Computed values

According to vdW-DF-C09, Mg3Hf2O7 (Cmc21, orthorhombic) ((001)-plane biaxial strain: +4.5%) (remark: doubtful) has a harmonic mean of the directional hole effective masses of 1.186 m0.

At the r2SCAN+rVV10 level, Ca4Bi2O (I4/mmm) shows an incompressibility of 51 GPa.

At the TPSS level, HfWO5 (Pmm2, orthorhombic) (remark: doubtful: the gap is so narrow that the bands may be inverted) shows an electron band mass of 1.07 m0.

At the GFN1-xTB (tight binding) level, TiWS3Se (P3m1, trigonal) (remark: doubtful: the gap is so narrow that the bands may be crossed or inverted) shows a calculated minimum direct band gap of 0.452 eV.

According to PBE, CuAu-ordered Ga2SbAs (P-4m2) (at 4 GPa) has a unit-cell parameter a of 4.144 Å, a lattice parameter c of 5.849 Å, a mass per unit volume of 5.556 g/cc, a mean nearest-neighbor separation of 2.507 Å and an average Ga-site bond length (4 nearest neighbors) of 2.538 Å.

According to MACE-MPA-0 (machine-learned potential), TaNiAl (Cmmm) (remark: doubtful: it relaxed to a cell whose proportions differ from the given one's by over 8%) has an isotropic shear modulus μ (Hill approximation) of 61.88 GPa, an E_VRH of 165.0 GPa, a ν (Hill average) of 0.333, a longitudinal wave velocity of the polycrystalline aggregate of 4.926 km/s, an isotropic aggregate VS of 2.463 km/s and a ΘD (elastic) of 337.6 K.

At the PBEsol level, Sc5YN6 (C2/m) shows an enthalpy of formation of -2.0 eV atom⁻¹.

At the PBEsol level, CoNiSi (F-43m) shows a calculated energy band gap of 0.0 eV.

At the r²SCAN level, ordered PtSi0.75Ge0.25 (Pm, monoclinic) (biaxially strained by +3% in the (001) plane, cell otherwise fixed) shows a mean nearest-neighbor separation of 2.435 Å, a distance from platinum to the closest atom in its first coordination shell of 2.405 Å and a maximum distance from Pt to its first-shell neighbors of 3.102 Å.

According to PBEsol+U, MnFeC2O6 (R-3, rhombohedral) ((0001)-plane biaxial strain: +3%) has a total magnetic moment per atom of 0.1 μB/atom.

At the PBEsol level, ZrO2 (I4/m, tetragonal) shows an incompressibility of 105 GPa. As measured, ZrO2 (ZrO2 type, 7-coordinated, P21/c) has a bulk modulus of 210 GPa.

At the LDA level, ordered In0.75Al0.25P0.25As0.75 (R3m, rhombohedral) ((0001)-plane biaxial strain: +1.5%) shows a strain energy per atom of 4.704 meV atom⁻¹ and an average in-plane stress (tensile positive) of 1.954 GPa.